DFT results

hcp Sc (P6_3/mmc), (10-10) face, 11.4 Å film; DFT (PBE); density of states within about 0.2 eV of the Fermi level 1.877 states/eV per atom
tetragonal LuNbO4 (lutetium niobium oxide) (I4_1/amd), (110) face, 10.1 Å film; DFT (PBEsol); surface energy 0.81 J/m²
zircon-type ThSiO4, (110) face, 7.6 Å film; r2SCAN meta-GGA; mean distance to the nearest neighbour 1.754 Å; distance between the film's outermost nuclei 6.864 Å; shortest distance between two atoms 1.628 Å
monoclinic Sb2SeTe2 (Pm), isolated sheet, 1 layer; DFT-LDA (remark: doubtful); electron affinity 4.39 eV
rhombohedral SnHfGe2 (tin hafnium germanide) (R3m), (11-20) face, 6.5 Å film; DFT (PBE) (remark: doubtful: the cells may differ in a second way, such as a distortion that only some of them made, so their differences needn't come from the stated change); density of states within about 0.2 eV of the Fermi level 0.552 states/eV per atom
wurtzite SiGe, (10-10) face, 6.8 Å film, hydrogen-capped; optB88-vdW; ionization potential 4.84 eV
B20 CoGe (P2_13), neutral Ge-site vacancy, 32-atom cell; DFT-LDA (remark: doubtful: the moment doesn't fit the electron count, so bands are partly filled on this k-mesh); net spin moment of the cell 3.402 μB; largest spin moment on one atom 0.358 μB
rocksalt HfC, (001) face, 9.3 Å film; DFT (PBE); work function 4.00 eV [measured: HfC (Fm-3m): work function 3.4 eV]
BiSbSe3, As-for-Se substitution (next to 3 Sb) in a sheet, 1 in 21; BLYP+D3 (remark: doubtful); work function 5.18 eV
tetragonal Fe-Co-Ni compound FeCo2Ni (P4/mmm), Al-for-Fe substitution, 25% Al; DFT (PBEsol); lattice constant a 3.471 Å; lattice constant c 3.523 Å; mean distance from the doped site to its 12 nearest neighbours 2.487 Å; change in volume per atom 0.427 %
orthorhombic Ta3VO8 (tantalum vanadium oxide) (C222); DFT (PBEsol) (remark: doubtful); density 8.786 g/cm³; mean distance to the nearest neighbour 1.974 Å; lattice constant a 5.614 Å; lattice constant b 8.658 Å; lattice constant c 5.614 Å; mean distance from Ta to its 6 nearest neighbours 2.020 Å
3R-NbS2, isolated sheet, 1 layer; DFT (PBE); density of states within about 0.2 eV of the Fermi level 0.859 states/eV per atom
orthorhombic GaAl4Sb5 (gallium aluminum antimonide) (Imm2), Te-for-Sb substitution (next to 4 Al), 10% Te; r2SCAN meta-GGA; lattice constant a 4.426 Å; lattice constant b 21.78 Å; lattice constant c 6.149 Å; mean distance from the doped site to its 4 nearest neighbours 2.764 Å; change in volume per atom 0.756 %
rhombohedral VMoC2 (vanadium molybdenum carbide) (R-3m), (10-10) face, 3.5 Å film; DFT (PBEsol); mean distance to the nearest neighbour 2.011 Å; distance between the film's outermost nuclei 2.120 Å; shortest distance between two atoms 1.966 Å
tetragonal BaNi2P2 (barium nickel phosphide) (I4/mmm), (101) face, 11.3 Å film; MACE-MPA-0 (machine-learned potential); surface energy 0.85 J/m²
orthorhombic TaNbP2 (tantalum niobium phosphide) (Imm2); DFT (PBE) (remark: doubtful: it includes the strain energy of another functional's geometry); formation energy -0.98 eV per atom
rhombohedral B6N5P (R3), neutral B-on-P antisite, 48-atom cell; DFT (PBEsol); net spin moment of the cell 1.998 μB; largest spin moment on one atom 0.475 μB
BiSbSeTe2 (R3m), sheet, 3 layers; rev-vdW-DF2; calculated band gap 0.29 eV
dhcp Al (P6_3/mmc), (0001) face, 16.6 Å film; DFT-LDA (remark: doubtful: it includes the strain energy of another functional's geometry); surface energy 0.99 J/m² [measured: Al (Fm-3m): mean surface energy 1.1 J/m² (300 K, approximate)]
AlCu (C2/m), (100) surface, 11.3 Å film; DFT-LDA (remark: doubtful: it includes the strain energy of another functional's geometry); surface energy 1.49 J/m²
Pb3S2Te (P-3m1), As substituting for Te, 1 in 4; PET-OMat-S (machine-learned potential); substitution energy 1.23 eV
monoclinic ScGa2Al3N6 (scandium gallium aluminum nitride) (C2/m), neutral Ga-site vacancy, 36-atom cell; DFT (PBE); mean outward shift of the defect site's first shell of neighbours 0.109 Å; largest shift of a host atom 0.120 Å
Fe3Ni2 (Immm), (001) surface, 6.7 Å film; DFT (PBE); density of states within about 0.2 eV of the Fermi level 1.008 states/eV per atom; spin polarisation near the Fermi level -65.85 %; largest spin moment on one atom 2.668 μB
SnGe (P4/nmm), As substituting for Ge, 1 in 16; r2SCAN meta-GGA (remark: doubtful: it includes the strain energy of another functional's geometry); substitution energy 0.28 eV
Pb2ZrTiO6 (I4mm); DFT (PBE); calculated band gap 2.21 eV
antifluorite Li2Te, (111) face, 3.7 Å film; DFT (PBEsol); electron affinity 1.60 eV
MoSeTe (P63mc), sheet, 2 layers; rev-vdW-DF2; mean distance to the nearest neighbour 2.611 Å; height between the outermost atoms 10.31 Å; mean spacing of the layers 6.818 Å
Bi2Te3-type In2Te3 (R-3m), (11-20) face, 8.6 Å film; DFT (PBEsol) (remark: doubtful: it includes the strain energy of another functional's geometry); surface energy 0.37 J/m²
InGaSb2 (P3m1); PET-MAD-S 1.6+D3(BJ) (machine-learned potential); volume 31.4 Å³ per atom
rocksalt SrS (Fm-3m), (110) face, 12.7 Å film; SCAN (remark: doubtful: it includes the strain energy of another functional's geometry); surface energy 0.94 J/m²
tetragonal LiGaO2 (lithium gallium oxide) (P4_12_12), (001) face, 4.8 Å film; DFT (PBEsol); electron affinity 3.54 eV
hexagonal MnB2 (manganese boride) (P6/mmm), neutral B-site vacancy, 24-atom cell, Mn-rich; DFT (PBE) (remark: not the ground state); formation energy -0.01 eV